ordered Si0.5Sn0.5 (Cm, no. 8), +1.5% [010] uniaxial strain by SevenNet-0 (machine-learned potential) -> strain energy Es 0.677 meV atom⁻¹, uniaxial tensile stress (negative in compression) 0.538 GPa
AlH3 (R-3c, no. 167), (0001)-plane biaxial strain: -2.4% by DFT-PBE -> strain energy Es 1.608 meV atom⁻¹, average of the two in-plane principal stresses (tension taken as positive) -1.353 GPa